Crystal; Symmetry; Case; Theory; Average volume per atom [Å³ per atom]
tetragonal Cr5B2Si; I4/mcm; -; PET-OMat-S (machine-learned potential); 10
tetragonal Ti3Ta2Al11; P4mm; +1.2% [100] uniaxial strain; EAM (force field); 17
cubic Sr7CaZr8O24; Pm-3m; -; MACE-MPA-0 (machine-learned potential); 15
orthorhombic TiW; Cmmm; -; r²SCAN; 16